First-principles data

La₂Zn₁₇ in R3̄m, r2SCAN-relaxed structure
functional: PBEsol + Boltzmann transport with a constant mean free path
remark: the same calculation in r2SCAN missed its lab check
ordinary weak-field Hall coefficient at 295 K (negative if electron-like) (field along a): 3.60 ×10⁻¹⁰ m³/C
ordinary weak-field Hall coefficient at 295 K (negative if electron-like) (field along c): 3.53 ×10⁻¹⁰ m³/C
ordinary weak-field Hall coefficient at 295 K (negative if electron-like) (averaged over directions): 3.58 ×10⁻¹⁰ m³/C

LaRh₂B₂C in I4/mmm, r2SCAN-relaxed structure
functional: LAK + Boltzmann transport with a constant mean free path
remark: the same calculation in r2SCAN missed its lab check
ordinary weak-field Hall coefficient at 295 K (negative if electron-like) (field along a): 1.62 ×10⁻¹⁰ m³/C
ordinary weak-field Hall coefficient at 295 K (negative if electron-like) (field along c): 2.44 ×10⁻¹⁰ m³/C
ordinary weak-field Hall coefficient at 295 K (negative if electron-like) (averaged over directions): 1.89 ×10⁻¹⁰ m³/C

PdSn in Pnma, r2SCAN structure, axes b < a < c
functional: r2SCAN + Boltzmann transport with a constant relaxation time
remark: this method missed its lab check on Hall coefficients for a constant mean free path; a component's sign depends on the scattering that is assumed
ordinary weak-field Hall coefficient at 295 K (negative if electron-like) (field along a): -0.042 ×10⁻¹⁰ m³/C
ordinary weak-field Hall coefficient at 295 K (negative if electron-like) (field along b): -3.67 ×10⁻¹⁰ m³/C
ordinary weak-field Hall coefficient at 295 K (negative if electron-like) (field along c): 0.069 ×10⁻¹⁰ m³/C
ordinary weak-field Hall coefficient at 295 K (negative if electron-like) (averaged over directions): -1.21 ×10⁻¹⁰ m³/C

Ru2B3 in P63/mmc, r2SCAN structure
functional: LAK + Boltzmann transport with a constant relaxation time
remark: the same calculation in r2SCAN missed its lab check on Hall coefficients for a constant mean free path; a component's sign depends on the scattering that is assumed
ordinary weak-field Hall coefficient at 295 K (negative if electron-like) (field along a): 3.50 ×10⁻¹⁰ m³/C
ordinary weak-field Hall coefficient at 295 K (negative if electron-like) (field along c): 0.666 ×10⁻¹⁰ m³/C
ordinary weak-field Hall coefficient at 295 K (negative if electron-like) (averaged over directions): 2.56 ×10⁻¹⁰ m³/C

ZrCuSi in Pnma, structure optimized with r2SCAN, axes chosen so that c > a > b
functional: LAK + Boltzmann transport with a constant mean free path
remark: the same calculation in r2SCAN missed its lab check
ordinary weak-field Hall coefficient at 295 K (negative if electron-like) (field along a): 3.42 ×10⁻¹⁰ m³/C
ordinary weak-field Hall coefficient at 295 K (negative if electron-like) (field along b): 4.09 ×10⁻¹⁰ m³/C
ordinary weak-field Hall coefficient at 295 K (negative if electron-like) (field along c): 1.25 ×10⁻¹⁰ m³/C
ordinary weak-field Hall coefficient at 295 K (negative if electron-like) (averaged over directions): 2.92 ×10⁻¹⁰ m³/C

Rh₂Al₉ in P2₁/c, r2SCAN-optimized geometry with lattice parameters a < b < c
functional: PBEsol + Boltzmann transport with a constant mean free path
remark: the same calculation in r2SCAN missed its lab check
ordinary weak-field Hall coefficient at 295 K (negative if electron-like) (averaged over directions): 4.79 ×10⁻¹⁰ m³/C

rock-salt YP, r2SCAN-relaxed structure
functional: HSE06 + Boltzmann transport with a constant mean free path
remark: the same calculation in r2SCAN missed its lab check; its Fermi surface is small, so slight doping could change this greatly
ordinary weak-field Hall coefficient at 295 K (negative if electron-like): -30.4 ×10⁻¹⁰ m³/C

YNi₂Ge₂ in I4/mmm, r2SCAN-relaxed structure
functional: r2SCAN with spin–orbit coupling + Boltzmann transport with a constant mean free path
remark: the same calculation in r2SCAN missed its lab check
ordinary weak-field Hall coefficient at 295 K (negative if electron-like) (field along a): 0.897 ×10⁻¹⁰ m³/C
ordinary weak-field Hall coefficient at 295 K (negative if electron-like) (field along c): -1.05 ×10⁻¹⁰ m³/C
ordinary weak-field Hall coefficient at 295 K (negative if electron-like) (averaged over directions): 0.248 ×10⁻¹⁰ m³/C

AlB2-type NbB₂ in P6/mmm, r2SCAN-relaxed structure
functional: HSE06 + Boltzmann transport with a constant relaxation time
remark: the same calculation in r2SCAN missed its lab check on Hall coefficients for a constant mean free path
ordinary weak-field Hall coefficient at 295 K (negative if electron-like) (field along a): -1.27 ×10⁻¹⁰ m³/C
ordinary weak-field Hall coefficient at 295 K (negative if electron-like) (field along c): -0.743 ×10⁻¹⁰ m³/C
ordinary weak-field Hall coefficient at 295 K (negative if electron-like) (averaged over directions): -1.10 ×10⁻¹⁰ m³/C

La₃Pd₄Ge₄ in Immm, r2SCAN-optimized geometry with lattice parameters a < b < c
functional: r2SCAN + Boltzmann transport with a constant mean free path
remark: this method missed its lab check; so anisotropic that a polycrystal's value can lie far from the mean
ordinary weak-field Hall coefficient at 295 K (negative if electron-like) (field along a): 3.55 ×10⁻¹⁰ m³/C
ordinary weak-field Hall coefficient at 295 K (negative if electron-like) (field along b): 3.13 ×10⁻¹⁰ m³/C
ordinary weak-field Hall coefficient at 295 K (negative if electron-like) (field along c): -0.509 ×10⁻¹⁰ m³/C
ordinary weak-field Hall coefficient at 295 K (negative if electron-like) (averaged over directions): 2.06 ×10⁻¹⁰ m³/C

Heusler Cu₂ZrIn, r2SCAN-relaxed structure
functional: PBEsol + Boltzmann transport with a constant mean free path
remark: the same calculation in r2SCAN missed its lab check
ordinary weak-field Hall coefficient at 295 K (negative if electron-like): -2.27 ×10⁻¹⁰ m³/C

IrIn₂ in Fddd, r2SCAN-optimized geometry with lattice parameters a < b < c
functional: PBEsol + Boltzmann transport with a constant mean free path
remark: the same calculation in r2SCAN missed its lab check
ordinary weak-field Hall coefficient at 295 K (negative if electron-like) (field along a): -0.822 ×10⁻¹⁰ m³/C
ordinary weak-field Hall coefficient at 295 K (negative if electron-like) (field along b): 3.88 ×10⁻¹⁰ m³/C
ordinary weak-field Hall coefficient at 295 K (negative if electron-like) (field along c): 0.562 ×10⁻¹⁰ m³/C
ordinary weak-field Hall coefficient at 295 K (negative if electron-like) (averaged over directions): 1.21 ×10⁻¹⁰ m³/C